Simulation summary

- Au2Ga2SeS3 (C2): DFT-r2SCAN NLO coefficient d_powder 25.2 pm/V, largest nonlinear optical coefficient d with fundamental and second harmonic polarised in the same direction 42.7 pm/V, Miller's rule coefficient Δ 0.089 pm/V
- ZnBeTe2 (Pmc21): DFT-r2SCAN NLO coefficient d_powder 15.1 pm/V, largest nonlinear optical coefficient d with fundamental and second harmonic polarised in the same direction 33.7 pm/V, Miller's rule coefficient Δ 0.061 pm/V
- Ag3NbS4 (P-43m): DFT-r2SCAN NLO coefficient d_powder 2.75 pm/V, largest nonlinear optical coefficient d with fundamental and second harmonic polarised in the same direction 3.76 pm/V, refractive index 2.197, Miller's rule coefficient Δ 0.049 pm/V
- MgSnAsP (Cc): DFT-r2SCAN NLO coefficient d_powder 63.9 pm/V, largest nonlinear optical coefficient d with fundamental and second harmonic polarised in the same direction 89.1 pm/V, Miller's rule coefficient Δ 0.133 pm/V